| crystal | symmetry | case | theory | remark | result |
|---|---|---|---|---|---|
| rutile-type TiO2 | - | (100) film strained 50% of the way to the lattice of RuO2, space group Pnn2 | DFT-PBEsol | not checked against measurements | energy cost of straining the stress-free cell 22.1 meV per formula unit; ⟨σ_∥⟩ (tension positive) 3.2 GPa; in-plane film strain due to the basal lattice mismatch (positive if tensile) -1.38 %; strain applied to the film plane via the c lattice parameter (tension positive) 2.63 % |
| diamond-cubic germanium | - | native Ge interstitial (Ge_i), at the measured lattice, charge +1, spin 1/2, about Cs symmetry, nucleus: Ge with 4 Ge at 2.44 to 2.45 Å, 5.68 Å from the atom with the most spin, mean of 2 alike | DFT-HSE06 | this charge is never the stable one; the isotropic part lacks core polarization | ⁷³Ge hyperfine principal value A_1 (ordered by increasing magnitude) -9.86 MHz; ⁷³Ge principal hyperfine coupling constant of intermediate magnitude -9.97 MHz; germanium-73 hyperfine interaction along the principal axis of strongest coupling -13.9 MHz |
| an isolated pair of neutral Na and P atoms | - | lowest electronic state found, relative to the separate atoms | scalar-relativistic MP2 | not checked against measurements | energy relative to the separated atoms at R = 2.4 Å -0.900 eV |
| gaseous GeH2(py)⁻ | - | doublet, anion of: dihydrido(pyridine)germanium | ωB97X-D3(BJ) | - | zero-point energy E_ZP 2.750 eV |
| Mn substituting for Si at the Σ11 (113)[1-10] symmetric tilt grain boundary in fluorite CoSi2 | - | 2.13 at/nm² of solute | DFT-PBEsol | - | Mn solute magnetic moment 3.21 Bohr magnetons |
| H-free amorphous silicon oxycarbide (9% C) with one extra Ga atom | - | q = +1 e, averaged over the simulation cells | DFT-r2SCAN | the glass is a bond-switching model | Bader charge of Ga in the initial-state minimum before the hop 0.88 e; net spin moment at the initial site of the migration path 0 Bohr magnetons; nearest-neighbor distance of Ga in the initial state of migration 2.46 Å; host strain energy at the start of the migration path 0.29 eV |
| gaseous BH2(NHtBu) | - | - | PBE0-D3(BJ) | - | dipole moment μ 2.12 D; E_HOMO -7.78 eV; theoretical frontier orbital energy gap 7.53 eV; zero-point vibrational energy 423.3 kJ/mol; standard entropy S° at 298 K 347 J/(mol K); harmonic wavenumber of the most intense infrared absorption 2577 cm-1 |
| α-quartz silicon(IV) oxide | - | Si-site vacancy adjacent to F substituting for O (VSi–FO), charge 0, spin 1/2, about C1 symmetry, nucleus: Si with 4 O at 1.61 to 1.65 Å, 1.65 Å from the atom with the most spin | r²SCAN on HSE06 geometries | the isotropic part lacks core polarization | Si-29 contact hyperfine constant 45.6 MHz; ²⁹Si dipolar hyperfine coupling T (A∥ = a_iso + 2T) -1.09 MHz |
| B-doped silica glass with B/Si = 4/15 (simulated as Si30B8O72) | - | reaction B-O + NH3 → B-NH2 + H-O of one molecule with one B-O bond, typical-bond average, N = 3 | PBE0-D3(BJ) on r²SCAN+rVV10 geometries | barely checked against measurements; the glass is a bond-switching model; probably about 0.2 eV too low, to judge by coupled cluster on molecules; at some sites it includes the molecule's move from another atom, where it may react more easily | barrier to reaction from the molecule's energetically most favourable state beside the bond 1.72 eV |
| trigonal Te | P3121 | Br on Te's site, with the pure elements as reservoirs | DFT-HSE06 | an unsure finite-size correction; not checked against measurements | E_form (E_F at midgap) 0.23 eV; most stable charge state with the Fermi level at midgap 1 e; E_f(q = +1, E_F = E_VBM) -0.14 eV; E_f(q = 0, E_F = E_VBM) 0.35 eV; E_f(q = -1, E_F = E_VBM) 0.92 eV |
| clean (111) surface of copper | - | tetrakis(dimethylamido)hafnium adsorbed on a full inhibitor layer of 2,2,6,6-tetramethyl-3,5-heptanedione (enol) (bound by Hthd → C11H19O2* + ½ H2; 1.3 per nm²), lateral cell area: 1.48 nm² | transition-state theory on rev-vdW-DF2//r²SCAN+rVV10 | not checked against measurements; the inhibitors move aside, over an unknown barrier; with estimated vibrations | k_B T² d ln k_des/dT for molecular desorption at 250 °C 0.71 eV; lg(k_des/s⁻¹), molecular desorption, T = 150 °C 10.6; lg(k_des/s⁻¹), molecular desorption, T = 250 °C 12.2 |
| CH3CH2CH2C adsorbate on the silicon-terminated (111) face of TiSi2 in the C54 structure | - | - | RPBE//rev-vdW-DF2 | the same calculation in rev-vdW-DF2 missed its lab check | E_form using CH4 gas and H2 gas as references 4.19 eV |
| rutile SnO2 | P42/mnm | interstitial O, charge +1, spin 1/2, about C1 symmetry, nucleus: Sn with 6 O at 1.96 to 2.11 Å, 2.11 Å from the atom with the most spin | r²SCAN on HSE06 geometries | - | atomic spin population (Voronoi partitioning) 0.000 electrons |
| polar Pca2₁ ZrO2 containing La on 6.25% of cation sites together with compensating O-site vacancies on 1.56% of O sites | - | (001) layer strained biaxially by 0%, random alloy modelled by a single Zr30La2O63 SQS, no domain walls, long axis as 1 and polarization direction as 3, fluorite taken as the nonpolar reference | DFT (LDA) | not checked against measurements | piezoelectric stress constant e33 -1.83 C m⁻²; piezoelectric stress constant e31 -1.09 C m⁻²; piezoelectric stress constant e32 -1.70 C m⁻²; piezoelectric stress constant e15 -0.18 C m⁻²; piezoelectric stress constant e24 0.74 C m⁻² |
| amorphous Al2O3 with 7.2 OH/nm² | - | reaction Mo(CO)6 → Mo(CO)5* + CO at a full inhibitor layer of isopropanol (bound by iPrOH + OH* → C3H7O* + H2O; 3.6 per nm²), lateral cell area: 1.11 nm² | r²SCAN+rVV10 | not checked against measurements; a surface atom is drawn up, over an unknown barrier; from a constrained structure, not a true saddle; one patch of a glass that a learned potential made; the slab has a lower form | E_TS − E(separated reactants) 3.89 eV; activation energy E_a referenced to the adsorbed state 4.39 eV |
| polar orthorhombic (Pca21) ZrO2 with C on 3.12% of the cation sites | - | stress-free, one quasi-random Zr31CO64 cell | r²SCAN+rVV10 | not checked against measurements | tr(ε_∞)/3 4.97 |